OsSnO in Pmn21, +2.4% equibiaxial strain in (001) / MACE-MPA-0+D3(BJ) (machine-learned potential) / E_strained − E_unstrained: 8.635 meV/atom / avg. in-plane stress (+ = tension): 3.743 GPa
InGa3P3Sb in Pmm2, uniaxial [100] strain of -1.2% / PET-OMat-S (machine-learned potential) / E_strained − E_unstrained: 0.834 meV/atom / σ (uniaxial, tension positive): -0.890 GPa
corundum V2O3, (10-10) in-plane biaxial strain of -3%, no out-of-plane cell relaxation / PBEsol (remark: doubtful) / E_strained − E_unstrained: 35.04 meV/atom
6H-CdI2 in P-3m1, +3% biaxial strain in the (0001) plane, other dimensions held / PBE+D3(BJ) / E_strained − E_unstrained: 10.61 meV/atom / avg. in-plane stress (+ = tension): 1.500 GPa
ZnTe in P63mc, -0.75% uniaxial strain along [11-20] / MACE-MPA-0 (machine-learned potential) / E_strained − E_unstrained: 0.301 meV/atom / σ (uniaxial, tension positive): -0.433 GPa
PbSn2SSe2 in P-3m1, -1.2% equibiaxial strain in (11-20) / optB86b-vdW / E_strained − E_unstrained: 2.620 meV/atom / avg. in-plane stress (+ = tension): -1.255 GPa
InGa2Sb3 in I-4m2, +1.2% biaxial strain in the (100) plane / PBEsol / E_strained − E_unstrained: 2.393 meV/atom / avg. in-plane stress (+ = tension): 1.127 GPa
Li3AgCl3Br in I4mm, uniaxial [110] strain of +2% / PBE+D3 / E_strained − E_unstrained: 0.903 meV/atom / σ (uniaxial, tension positive): 0.734 GPa
VAl3O6 in R3, +2% equibiaxial strain in (0001) / PET-OMat-S+D3(BJ) (machine-learned potential) / E_strained − E_unstrained: 11.04 meV/atom / avg. in-plane stress (+ = tension): 9.505 GPa
Au5Pd3Sn8 in P-3m1, +0.75% biaxial strain in the (0001) plane / PET-MAD-S 1.6 (machine-learned potential) / E_strained − E_unstrained: 1.137 meV/atom / avg. in-plane stress (+ = tension): 1.109 GPa
ordered Ta0.25Nb0.75P in C2, uniaxial [100] strain of -1% / LDA / E_strained − E_unstrained: 1.912 meV/atom / σ (uniaxial, tension positive): -3.962 GPa
HfSnO4 in Cmmm, -1% uniaxial strain along [010] / MACE-MPA-0 (machine-learned potential) / E_strained − E_unstrained: 1.398 meV/atom / σ (uniaxial, tension positive): -3.556 GPa
In5P4Sb in R3m, +1% biaxial strain in the (11-20) plane / PBEsol / E_strained − E_unstrained: 1.569 meV/atom / avg. in-plane stress (+ = tension): 1.028 GPa
Cu2InAlO4 in P-3m1, +3% biaxial strain in the (10-10) plane, other dimensions held / SevenNet-l3i5 (machine-learned potential) / E_strained − E_unstrained: 26.52 meV/atom / avg. in-plane stress (+ = tension): 10.83 GPa
In4GaAlN6 in Cm, -1% uniaxial strain along [001] / PBEsol / E_strained − E_unstrained: 0.735 meV/atom / σ (uniaxial, tension positive): -1.651 GPa
ordered Si0.5Ge0.5 in P-3m1, +4.5% equibiaxial strain in (0001) / GFN1-xTB (tight binding) / E_strained − E_unstrained: 41.94 meV/atom / avg. in-plane stress (+ = tension): 5.694 GPa